Calculated properties

Within HSE06 ΔSCF, a Si atom (bonded to 3 O at 1.62 to 1.64 Å and 1 Si at 2.53 Å; 1.2 Å from the defect's centre; 3.2 Å into the amorphous SiO2 from the interface) at an O vacancy (charge 0; 2.5 Å into the amorphous SiO2 from the interface) in a stack of SiO2 on Si(001) (model 2) (remark: atoms' shifts narrowly missed their lab check; one small model of the interface; the frozen core made Si's shifts 12% too large in test molecules) is found to have a Si 2p binding energy shift with respect to the same atom without the defect of -0.64 eV.